Pa-3 SrN2O6(100) on F-43m GaAs(100)
functional: r²SCAN+rVV10
W_sep: 0.33 J/m²
shortest interatomic distance across the interface: 2.27 Å
dipole potential step across the interface: 0.03 eV